DFT results

crystal & case & theory & remark & quadrupole coupling C_Q of ⁶⁷Zn [MHz] & field-gradient asymmetry η \\
\hline
amorphous-phase InGaZnO₄ & Zn atom (neighbours O at 1.90, 1.97 and 2.03 Å; H at 1.78 Å; nearest metal Zn at 3.01 Å; 1.78 Å from the defect) at an O vacancy holding two H (charge +2; as one H on metal and a hydroxyl; the missing O was bonded to 3 In and 1 Zn; nearest metals In at 1.8 Å, Zn at 2.0 Å, In at 2.4 Å, In at 2.6 Å and Ga at 3.5 Å) & LAK on r2SCAN geometries & such values missed their lab check; a learned potential made the glass; includes a lasting rearrangement of the glass & -26.1 & 0.63 \\